First-principles data

With DFT (r2SCAN), we obtain for Mn6MoW2 (Fmmm, no. 69) (remark: doubtful: the cell and its end members may not have kept one structure) an alloy formation enthalpy from the I4/mmm parent compounds Mn2Mo and Mn2W of 1.496 meV per atom.